DFT results

Calculations on the band of the Mo-Cl stretch of Cl bonded to Mo (one mode per cell) at the reacting site after the step N-H* + MoO2Cl2 → N-MoO2Cl* + HCl on AlN(10-10), with one NH2 on each top Al and one H on each top N (0.9 nm² cell) with r2SCAN+rVV10 (remark: the product may have lower forms) yield a ⟨d⟩ of the stretching bonds of 2.382 Å and a Cartesian interatomic force constant along the bond of 6.9 eV/Å². With rev-vdW-DF2, we obtain for the band of the O-H stretch of weakly hydrogen-bonded OH bonded to two Al (3 modes per cell) at the reacting site before the step O-H* + O-HfCl3* → (O)2HfCl2* + HCl (earlier: HfCl4 binds at O-H and loses Cl as HCl) on hydroxylated (0001) surface of α-Al2O3 at a bridging OH coverage of 15.3 nm⁻² (lateral cell size 1.4 nm²) a ⟨d⟩ of the stretching bonds of 0.976 Å. With r2SCAN+rVV10, we obtain for the band of the symmetric Si-H stretch of SiH2 bonded to I and N (one mode per cell) at the reacting site after the step N-H* + SiH2I2 → N-SiH2I* + HI on β-Si3N4(0001) covered with NH2 (6.0 nm⁻²) and NH (6.0 nm⁻²) (lateral cell size 1.5 nm²) (remark: the product may have lower forms) a ⟨d⟩ of the stretching bonds of 1.480 Å and a Cartesian interatomic force constant along the bond of 16.9 eV/Å². Calculations on the band of the antisymmetric Si-Cl stretch of Cl bonded to Si (one mode per cell) at the reacting site after the step SiH2Cl2(g) → SiHCl2* + H* (at the two atoms of one dimer (bare Si and bare Si)) on clean Si0.25Ge0.75(001)-2×1 (lateral cell size 2.5 nm²) with DFT (PBEsol) (remark: the product may have lower forms) yield a ⟨d⟩ of the stretching bonds of 2.062 Å. With rev-vdW-DF2, we obtain for the band of the Si-O stretch of OH bonded to Si (mixed with the bend of OH bonded to Si; motion of the slab's own bonds; 2 modes per cell) at the reacting site before the step Mo(CO)6 → Mo(CO)5* + CO on α-cristobalite SiO2(101) with a single-silanol density of 4.9 nm⁻² (lateral cell size 1.6 nm²) a ⟨d⟩ of the stretching bonds of 1.645 Å. With DFT (PBEsol), we obtain for the band of the antisymmetric C-H stretch of CH3 bonded to Si (2 modes per cell) at the reacting site after the step SiH3CH3(g) → SiH2CH3* + H* (at two bonded surface atoms (bare Si and bare Si)) on Si(110) with adsorbed H covering the rest of the surface (lateral cell size 1.3 nm²) (remark: the product may have lower forms) a ⟨d⟩ of the stretching bonds of 1.103 Å. Calculations on the band of the N-C stretch of CH3 bonded to N (mixed with the C-C stretch of CH3 bonded to C; skeletal bend at Hf bonded to three N and O; the lower in wavenumber of 2 such; one mode per cell) at the reacting site after the step O-H* + Hf(NEtMe)4 → O-Hf(NEtMe)3* + HNEtMe on OH/H-terminated Ge(100)-(2×1) (one of each per dimer, all OH on the same side of the dimer row) (lateral cell size 1.3 nm²) with DFT (PBEsol) (remark: the product may have lower forms) yield a ⟨d⟩ of the stretching bonds of 1.450 Å. Calculations on the band of the Ru-C stretch of CH bonded to two C and Ru (mixed with the Ru-N stretch of NH bonded to C and Ru; the lower in wavenumber of 2 such; one mode per cell) at the reacting site after the step aniline → NHPh* + H* (aniline dissociates at a bond to H) on bare Ru(0001) (1.0 nm² cell) with r2SCAN+rVV10 (remark: the product may have lower forms) yield a ⟨d⟩ of the stretching bonds of 2.167 Å, a Cartesian interatomic force constant along the bond of 6.7 eV/Å² and a contribution of the assigned motion to the band of 44 %. With DFT (PBEsol), we obtain for the band of the antisymmetric Si-N stretch of NH bonded to two Si (mixed with the Si-O stretch of OH bonded to Si; 2 modes per cell) on amorphous Si2N2O with 1.7 NH2, 3.4 OH and 3.4 NH per nm² (1.2 nm² cell) (remark: one small patch, and a learned potential made the glass) a ⟨d⟩ of the stretching bonds of 1.721 Å. Calculations on the band of the N-H stretch of weakly hydrogen-bonded NH bonded to three Ga (6 modes per cell) on GaN(10-10), with one OH on each top Ga and one H on each top N (1.0 nm² cell) with r2SCAN+rVV10 yield a ⟨d⟩ of the stretching bonds of 1.027 Å, a Cartesian interatomic force constant along the bond of 37.5 eV/Å² and a hydrogen-to-oxygen distance in the hydrogen bond of 2.25 Å. With rev-vdW-DF2, we obtain for the band of the C-Si stretch of SiH3 bonded to C (mixed with the motion of the slab's own bonds; one mode per cell) at the reacting site after the step SiH4(g) → SiH3* + H* (at two bonded surface atoms (bare Si and bare C)) on otherwise H-terminated 4H-SiC(11-20) (lateral cell size 1.1 nm²) (remark: the product may have lower forms) a ⟨d⟩ of the stretching bonds of 1.920 Å. Calculations on the band of the symmetric Hf-Cl stretch of Cl bonded to Hf (mixed with the motion of the slab's own bonds; one mode per cell) at the reacting site after the step O-H* + HfCl4 → O-HfCl3* + HCl on hydroxylated MgO(111), with 13.1 bridging OH per nm² (lateral cell size 0.9 nm²) with rev-vdW-DF2 (remark: the product may have lower forms) yield a ⟨d⟩ of the stretching bonds of 2.418 Å. With rev-vdW-DF2, we obtain for the band of the symmetric C-H stretch of CH3 bonded to Si (3 modes per cell) at the reacting site after the step O-H* + SiMe3(NMe2) → O-SiMe3* + HNMe2 on hydroxylated (001) face of monoclinic-phase HfO2 with bridge-bonded OH at an areal density of 7.6 nm⁻² (lateral cell size 1.1 nm²) (remark: the product may have lower forms) a ⟨d⟩ of the stretching bonds of 1.103 Å.